CoH(PF₃)₄(ads) → Co(PF₃)₄(ads) + H(ads) on Si-terminated CoSi₂(111); rev-vdW-DF2; length of the breaking Co-H bond in the transition state: 2.12 angstrom; magnitude of the imaginary frequency at the transition state in the rigid-slab approximation: 836 cm^-1; Q_ads^TS (Bader, net): -0.50 e; ΔE_ZPE‡ for the forward reaction: -0.15 eV
a shorted capacitor of polar (Pca21) ZrO2 (001) between Ti-ended TiN(111) electrodes, 6 cation planes thick, rock-salt TiN strained to fit the film, abrupt single-domain model, polarization counted from cubic fluorite; LDA on r²SCAN+rVV10 geometries (remark: the same calculation in r2SCAN+rVV10 missed its lab check; the film is so thin that its interfaces distort its middle; a band edge may be pinned at the Fermi level; includes any change in the interface's bonding); n-type Schottky barrier for P away from the electrode relative to P toward it: 0.22 eV
IrO(CH₂CHCH₂)* dissociation to Ir(CH₂CHCH₂)* + O* at the (211) surface of iridium; r²SCAN+rVV10//rev-vdW-DF2 (remark: this method puts whole depositions too far uphill); reaction energy for separately adsorbed reactants and products: -0.75 eV
decomposition of adsorbed Ru(tmm)(CO) to adsorbed Ru(CO) and adsorbed trimethylenemethane on Ru(10-15), tmm: trimethylenemethane; rev-vdW-DF2 (remark: this method puts whole depositions too far uphill); reaction energy for separately adsorbed reactants and products: 0.01 eV
clean Rh(111), C atom (bonded to 3 H and N, and to Rh of the surface) of intact adsorbed Ta(NMe2)5, adsorbed at a surface density of 1.01 × 10¹⁴ per cm²; RPBE ΔSCF on r²SCAN+rVV10 geometries (remark: its lab check passed, but had no case like this; at best metastable, as a reacted form is lower); Fermi-referenced C 1s XPS binding energy calibrated to a single measured peak: 285.18 eV
SiMe3(NHSiMe3) adsorbed on Si(100)-(2×1), with one OH and one H on each dimer, and every OH on the same side of the row, molecularly adsorbed at 0.85 per nm²; r²SCAN+rVV10; net Bader charge of the adsorbate: 0.05 e; E_vac(after adsorption) − E_vac(before adsorption): -0.21 eV
amorphous SiBCN (hydrogen content 8 at.%, cell composition Si₂₈B₂₄N₅₄C₈H₁₀), one CH4 molecule, bottleneck of one simulation box, ring composition Si8B3N11, nearest atom of the unperturbed glass 1.61 Å from the center, minimum guest–host separation r(H···H) = 1.89 Å; r²SCAN+rVV10 (remark: the glass is a bond-switching model; for the intact gas, which may also react with the glass); length of the jump through the saddle point: 5.1 angstrom; largest net host-atom displacement for the hop across the barrier: 0.5 angstrom; ΔE‡ for that one hop from the shallower to the deeper site (coarser settings): 1.67 eV; energy barrier for that single jump from its lower-energy side at coarser settings: 2.35 eV
rutile TiO2 with 2 Sc for Ti and 2 interstitial Li in 8 formula units, lowest arrangement found, stress-free, space group C2, the ideal rutile cell's axes a ≤ b; DFT-PBEsol (remark: not checked against measurements; undoped rutile TiO2 comes out much too soft; includes local shifts around the defects); mean Ti polar displacement along the a axis: 0.000 angstrom; average Ti polar off-centering along b: 0.000 angstrom; c component of the average Ti polar displacement: 0.055 angstrom
low quartz (silicon(IV) oxide), Sn replacing Si complexed with F replacing O, charge 0, spin 1/2, about C1 symmetry, nucleus: F with 1 Si at 1.58 Å, part of the defect, 2.9 Å from the atom with the most spin; r²SCAN on HSE06 geometries (remark: in a test radical the isotropic part was over 25% off the all-electron value); isotropic ¹⁹F hyperfine coupling constant: 5.63 MHz; b(¹⁹F) in A∥ = a + 2b: 1.16 MHz
InGaZnO₄ (amorphous, quench rate = 270 K/ps), O atom (bonded to 1 In and 2 Ga at 1.84 to 2.12 Å), non-defective cell, melt-quench realization 4; r²SCAN with semicore states (remark: such values missed their lab check; a learned potential made the glass); ¹⁷O QCC (C_Q): 5.10 MHz
magnesium and titanium co-doped AlN, hexagonal BN-like polymorph with planarity enforced, 25% and 25% of cation sites respectively, 0 GPa, Al₂₄Mg₁₂Ti₁₂N₄₈ quasirandom supercell, single configuration; r²SCAN+rVV10; effective coordination number of Al: 4.6; d_mean(Al), bond length: 1.962 angstrom; effective coordination number of Mg: 4.9; d_mean(Mg), bond length: 2.096 angstrom; effective coordination number of Ti: 4.6; d_mean(Ti), bond length: 1.978 angstrom
a-InGaZnO (In:Ga:Zn = 1:2:1), H atom (of a hydroxyl; nearest O at 0.999 and 1.62 Å; its O has Ga at 1.89 Å (which has 4 O), Ga at 2.19 Å (5 O)) at an O vacancy holding two H (charge +2; as one H on metal and a hydroxyl; the missing O was bonded to 1 In, 2 Ga and 1 Zn; nearest metals Ga at 1.7 Å, Ga at 2.2 Å, In at 2.4 Å, Zn at 2.5 Å and Zn at 3.6 Å); LAK on r²SCAN geometries (remark: such values missed their lab check, which had only other elements; a learned potential made the glass); quadrupolar coupling C_Q(²H): 0.189 MHz; quadrupole asymmetry parameter η: 0.14
F at the coincidence interface of Mo(001) with TiN(001), one solute atom per 0.79 nm², matched at 8:9 surface cells, rotated by 45°, TiN strained by -0.7% and -0.7%; RPBE (remark: the same calculation in r2SCAN missed its lab check; an idealized interface, with no sites tried inside the TiN); change in Griffith work of interfacial separation per solute atom (Rice-Wang, negative if embrittling), solute on the TiN fracture surface: -1.96 eV
single gas-phase pair of neutral Ne and P atoms, lowest-energy spin-unrestricted solution found; scalar-relativistic r²SCAN; S² expectation value at an internuclear distance of 2.4 Å: 3.75; S² expectation value at an internuclear distance of 2.6 Å: 3.75; S² expectation value at an internuclear distance of 2.8 Å: 3.75; S² expectation value at an internuclear distance of 3 Å: 3.75
a-InGaZnO (In:Ga:Zn = 2:1:3), O atom (bonded to 2 In and 1 Zn; 1.65 Å from the defect) at interstitial H (charge +1; as a hydroxyl; nearest metals Zn at 2.5 Å, In at 2.7 Å, In at 2.7 Å, In at 2.7 Å and Zn at 2.9 Å); LAK on r²SCAN geometries (remark: such values missed their lab check; a learned potential made the glass; includes a lasting rearrangement of the glass); ¹⁷O QCC (C_Q): -3.71 MHz
In₂O₃ (amorphous), O atom (bonded to 4 In; 3.50 Å from the defect) at interstitial H (charge +1; as a hydroxyl; nearest metals In at 2.6 Å, In at 2.7 Å, In at 2.8 Å, In at 2.9 Å and In at 3.1 Å); DFT (r2SCAN) (remark: such values missed their lab check; a learned potential made the glass); ¹⁷O QCC (C_Q): -1.93 MHz; quadrupole asymmetry parameter η: 0.61
tetragonal (P42/nmc) Hf0.5Zr0.5O2 with Al on 3.12% of the cation sites and Ta on 3.12% of the cation sites, stress-free, one quasi-random Hf15Zr15AlTaO64 cell; hybrid DFT (HSE06) (remark: not checked against measurements; the tetragonal cell is distorted, and is tetragonal only on average); calculated electronic band gap (counting any defect levels): 5.53 eV
180° domain boundary on (11-20) in wurtzite Al₀.₈₃₃Sc₀.₀₈₃B₀.₀₈₃N, armchair inversion domain boundary, single random configuration of 240 sites; r²SCAN+rVV10; average aluminum bond length within a domain: 1.890 angstrom; average scandium bond length within a domain: 2.068 angstrom; average boron bond length within a domain: 1.659 angstrom; ⟨d(Al)⟩ at the DW: 1.887 angstrom; ⟨d(Sc)⟩ at the DW: 2.084 angstrom; ⟨d(B)⟩ at the DW: 1.621 angstrom
a-InGaZnO (In:Ga:Zn = 10:1:1), O atom (bonded to 3 In and 1 Zn at 1.95 to 2.30 Å), non-defective cell, melt-quench realization 1; DFT (r2SCAN) (remark: such values missed their lab check; a learned potential made the glass); ¹⁷O QCC (C_Q): 2.21 MHz; quadrupole asymmetry parameter η: 0.84
O vacancy with added NH near the interface of amorphous HfO₂ on amorphous In₂O₃, 6.5 Å from interface 1 on the amorphous In₂O₃ side; DFT (r2SCAN) (remark: one site in one model; the passivant doesn't stay bonded at the defect; not checked against measurements); energy released on binding a free NH radical (positive if bound), charge +1 throughout: 3.80 eV
clean C54-TiSi₂(001), reaction SiMe2(NMe2)2 → SiMe2(NMe2)* + NMe2* (with further changes of bonds; SiMe2(NMe2)2 = bis(dimethylamino)dimethylsilane), 10 Pa gas pressure, 1.57 nm² cell; transition-state theory on r²SCAN+rVV10 (remark: this method missed its lab check on sticking probabilities; a lower path may exist; other bonds change too; the product can fall back, so it assumes a further step that takes 1 s; the slab has a lower form); base-10 logarithm of the per-site net rate in s⁻¹ at 150 °C, assuming no competing reactions: 4.0; base-10 logarithm of the per-site net rate in s⁻¹ at 250 °C, assuming no competing reactions: 1.7; base-10 logarithm of the per-site net rate in s⁻¹ at 350 °C, assuming no competing reactions: -1.0; base-10 logarithm of the per-site net rate in s⁻¹ at 450 °C, assuming no competing reactions: -2.9
β-trisilicon tetranitride, Si vacancy defect, charge -1, spin 1/2, about C1 symmetry, nucleus: Si with 4 N at 1.73 to 1.74 Å, 3.92 Å from the atom with the most spin; r²SCAN on HSE06 geometries (remark: the isotropic part lacks core polarization); isotropic hyperfine constant a(²⁹Si): 3.38 MHz; ²⁹Si dipolar hyperfine coupling T (A∥ = a_iso + 2T): -0.52 MHz
Al–I bond cleavage in adsorbed Al(N(CH₃)₂)I to give adsorbed Al(N(CH₃)₂) and I on Al/Sc-terminated Al₃Sc(111); optB88-vdW//rev-vdW-DF2 (remark: the same calculation in rev-vdW-DF2 missed its lab check); forward barrier E_a,fwd, referenced to the adsorbed reactant: 0.32 eV
freestanding (110)-oriented nonpolar Pbcn HfO₂ thin film with a thickness of 4 cation layers, indexed with a = 4.9 Å, b = 5.7 Å, c = 5.2 Å, coverage of 2 H₂O per 39 Å² on each surface; PBEsol on r²SCAN+rVV10 geometries (remark: not checked against measurements; sensitive to the arrangement of H); magnitude of the vacuum potential step across the slab: 0.01 eV
oxidation by aqueous peracetic acid (PAA) of the Si-H bond in silicon modeled as a Si(SiH₃)F₂-H cluster, explicit solvation by 3 extra waters, 1 molar etchant, oxidation in more than one elementary step; LC-ωPBE-D3(BJ)/SMD//B3LYP-D4 (remark: this method missed its lab check); reactant-complex free energy at 25 °C, referenced to the free reactants: 25.2 kJ/mol; Gibbs free energy of the first transition state (Si-O bond formation and H transfer) relative to the separated reactants at 25 °C: 28.4 kJ/mol; free energy of the adduct intermediate relative to the isolated reactants at 25 °C: 30.5 kJ/mol; G_rel of TS2 (H–O formation + Si–H scission + O–O scission + H transfer, 25 °C, zero at isolated reactants): 92.7 kJ/mol; ΔG of the product complex vs. separated reactants (25 °C): -443.8 kJ/mol
gaseous VOCl3, name: trichlorooxovanadium; CCSD(T)//ωB97X-D3(BJ) (remark: not checked against measurements); vertical IE: 11.83 eV; adiabatic ionization energy: 11.61 eV
SiH₃/hydroxylated α-Al₂O₃(0001), bridging OH density 15.3 nm⁻², molecularly adsorbed at 0.73 per nm²; RPBE-D3//r²SCAN+rVV10 (remark: not checked against measurements); adsorbate binding energy E_b (more negative = stronger binding): -0.37 eV
Si0.5Ge0.5(100)-(2×1), with one F on each dimer atom, etch step F(g) → F (on the site's own Ge), with the surface's Ge-F parted (the first reaction of F• near the Ge-Si back bond of (*Si)GeF3; once the site has reacted with 2 F2), at a site where one Ge atom starts bonded to F at 1.70, F at 1.74, F at 1.75, Si at 2.38 Å, 1.22 nm² cell; r²SCAN+rVV10 (remark: its electronic state is in doubt; one random arrangement of the alloy); bond length of the newly formed Ge–F bond in the product state: 1.70 angstrom
gaseous Ir(OAc)2, name: bis(acetato)iridium; ωB97M-V//ωB97X-D3(BJ); iridium 5d content of the orbital containing the added electron in the relaxed negative ion: 94 %; oxygen 2p content of the orbital containing the added electron in the relaxed negative ion: 5 %; r_rms of the extra electron's orbital in the relaxed anion: 1.1 angstrom
gas-phase reaction BH2OH → BHO + H2; transition-state theory on CCSD(T)//PBE0-D3(BJ) with Lindemann falloff (remark: the same calculation in ωB97M-V missed its lab check on main-group rates); log10(k/s⁻¹) at 300 °C and 100 Pa N₂: -9.9
amorphous phase of SrTiO₃, reaction Ti-O + H2O → Ti-OH + H-O of one molecule with one Ti-O bond, lowest of all such bonds tested; rev-vdW-DF2 on r²SCAN+rVV10 geometries (remark: barely checked against measurements; a learned potential made the glass; probably about 0.2 eV too low, to judge by coupled cluster on molecules; the search is unsure in glasses with a metal; the molecule may have easier ways to react; the attacked bond doesn't fully break; a higher saddle may lie on the way); energy of the activated complex relative to the free gas and the bare glass: -0.36 eV
wurtzite-type ZnO with magnesium substituted on 16.7% of the cation sites, σ = 0, Zn₄₀Mg₈O₄₈ SQS (one configuration), homogeneous P reversal, wurtzite → h-BN-like → inverted wurtzite; DFT (LDA) (remark: the same calculation in r2SCAN+rVV10 missed its lab check; real films switch at far lower fields); intrinsic E_c from the steepest slope of the path (forward): 16.4 MV/cm; intrinsic E_c from the steepest slope of the path (backward): 16.5 MV/cm